crystal	symmetry	case	functional	remark	result
CaCu5-type Ni₅La	-	-	DFT (PBEsol)	-	density of states within about 0.2 eV of the Fermi level 1.211 states/eV per atom; spin polarisation near the Fermi level -12.70 %; largest spin moment on one atom 0.200 μB
Nb₂SrBaO₆	P4/mmm	-	DFT (PBE)	-	density of states within about 0.2 eV of the Fermi level 0.256 states/eV per atom; shear modulus (Hill average) 82.68 GPa; Young's modulus (Hill average) 213.8 GPa; Poisson's ratio (Hill average) 0.293; longitudinal speed of sound in a polycrystal 6.773 km/s; transverse speed of sound in a polycrystal 3.668 km/s
ordered Ta₀.₂₅Nb₀.₇₅Bi	Pmm2	+2% uniaxial deformation along [001], cell otherwise fixed	DFT (PBE)	doubtful	density of states within about 0.2 eV of the Fermi level 0.325 states/eV per atom
InCdLa₆C₂	P4/mmm	-	DFT (PBEsol)	-	density of states within about 0.2 eV of the Fermi level 1.009 states/eV per atom
Zr₂MoN₃	P3̄m1	-	PBE+rVV10L	-	density of states within about 0.2 eV of the Fermi level 0.516 states/eV per atom
WTa	P2/m	uniaxial strain ∥ [100]: -0.5%	DFT (PBEsol)	-	density of states within about 0.2 eV of the Fermi level 0.738 states/eV per atom; energy relative to the unstrained cell 0.285 meV/atom; uniaxial stress, positive in tension -1.025 GPa
MoZrC₂	R3̄m	-	DFT (PBE)	-	density of states within about 0.2 eV of the Fermi level 0.329 states/eV per atom; mean Fermi velocity 4.874 10⁵ m/s
Ga	Cmcm	-	r2SCAN meta-GGA	-	density of states within about 0.2 eV of the Fermi level 0.319 states/eV per atom; energy relative to the Cmce structure 74.21 meV/atom
La2Ni2GaAs	Imm2	-	DFT (PBEsol)	-	density of states within about 0.2 eV of the Fermi level 0.634 states/eV per atom
SnZrS₂Se₂	-	2D sheet	DFT (PBE)	doubtful	density of states within about 0.2 eV of the Fermi level 0.128 states/eV per atom
TiMnSe₂Br₂	Pmm2	-	rev-vdW-DF2	-	density of states within about 0.2 eV of the Fermi level 0.471 states/eV per atom; spin polarisation near the Fermi level 31.39 %; largest spin moment on one atom 3.868 μB
NiCuRu	P3m1	-	DFT (PBE)	-	density of states within about 0.2 eV of the Fermi level 1.214 states/eV per atom; mean Fermi velocity 2.938 10⁵ m/s; Drude plasma energy (mean over directions) 5.876 eV; Drude plasma energy (in the basal plane) 6.269 eV; Drude plasma energy (along c) 4.996 eV; resistivity times mean free path, ρλ (mean over directions) 6.290 10⁻¹⁶ Ω m²
SnHfS₄	P4̄m2	-	vdW-DF	doubtful	density of states within about 0.2 eV of the Fermi level 0.131 states/eV per atom
Heusler InAg₂Li	-	-	r2SCAN meta-GGA	-	density of states within about 0.2 eV of the Fermi level 0.266 states/eV per atom; mean Fermi velocity 13.05 10⁵ m/s
ordered CuSe₀.₂₅Te₀.₇₅	P6̄m2	-	r2SCAN meta-GGA	-	density of states within about 0.2 eV of the Fermi level 0.401 states/eV per atom
ZnPbSiS₄	R3m	-	DFT-LDA	-	density of states within about 0.2 eV of the Fermi level 0.245 states/eV per atom
Bi₂SbGaTe₆	Cm	under biaxial strain of +0.5% in the (100) plane	DFT-LDA	doubtful	density of states within about 0.2 eV of the Fermi level 0.134 states/eV per atom
Al₄TiLa	P6/mmm	uniaxial strain ∥ [112̄0]: +4.5%	DFT (PBEsol)	-	density of states within about 0.2 eV of the Fermi level 0.680 states/eV per atom; energy relative to the unstrained cell 16.31 meV/atom; uniaxial stress, positive in tension 5.753 GPa
D022 Ni₃V	I4/mmm	uniaxial strain ∥ [001]: +0.5%	DFT (PBEsol)	-	density of states within about 0.2 eV of the Fermi level 0.665 states/eV per atom; mean Fermi velocity 2.734 10⁵ m/s; energy relative to the unstrained cell 0.198 meV/atom; uniaxial stress, positive in tension 1.141 GPa
TiMoSe2S2	P-6m2	-3% biaxial strain in the (0001) plane	DFT (PBE)	-	density of states within about 0.2 eV of the Fermi level 0.285 states/eV per atom
In2CuCl3	P-3m1	on the lattice of Li2CuCl3	DFT (PBEsol)	-	density of states within about 0.2 eV of the Fermi level 0.155 states/eV per atom
NiPtPd	P3m1	lattice parameters set to CoPtNi values	DFT (PBEsol)	-	density of states within about 0.2 eV of the Fermi level 1.518 states/eV per atom; mean Fermi velocity 3.223 10⁵ m/s; spin polarisation near the Fermi level -44.06 %; largest spin moment on one atom 0.746 μB; Drude plasma energy (mean over directions) 7.420 eV; Drude plasma energy (in the basal plane) 7.632 eV
Ge₂BiScO₅	P3m1	-	rev-vdW-DF2	-	density of states within about 0.2 eV of the Fermi level 0.243 states/eV per atom
ReV₂NbZr₂	C2/m	under biaxial strain of +1.5% in the (010) plane	optB86b-vdW	-	density of states within about 0.2 eV of the Fermi level 1.135 states/eV per atom
Pb₂MnCa	I4̄m2	-	DFT (PBE)	-	density of states within about 0.2 eV of the Fermi level 0.709 states/eV per atom; largest spin moment on one atom 3.692 μB
FeRuY₂Si₂	P4̄m2	-	DFT (PBEsol)	-	density of states within about 0.2 eV of the Fermi level 0.833 states/eV per atom
GeSSe	P3m1	-	r2SCAN meta-GGA	-	density of states within about 0.2 eV of the Fermi level 0.157 states/eV per atom
MoSi₃C₄	P3m1	shear strain of +4.5% between the [112̄0] and [11̄00] directions	GFN1-xTB (tight binding)	-	density of states within about 0.2 eV of the Fermi level 0.409 states/eV per atom; energy relative to the unstrained cell 6.478 meV/atom; shear stress 4.061 GPa
ordered TiSi₀.₅Ge₀.₅	Pmmm	-	rev-vdW-DF2	-	density of states within about 0.2 eV of the Fermi level 0.600 states/eV per atom
rock-salt ZrN	Fm-3m	-	AM05	-	density of states within about 0.2 eV of the Fermi level 0.328 states/eV per atom; mean Fermi velocity 10.32 10⁵ m/s
VMoSSe₃	P3m1	under biaxial strain of +2% in the (0001) plane	PBE+D3(BJ)	-	density of states within about 0.2 eV of the Fermi level 0.322 states/eV per atom; spin polarisation near the Fermi level -54.66 %; largest spin moment on one atom 0.757 μB; energy relative to the unstrained cell 9.400 meV/atom; mean in-plane stress, positive in tension 3.905 GPa
MoVTiSi₆	P2	-	WC	-	density of states within about 0.2 eV of the Fermi level 0.402 states/eV per atom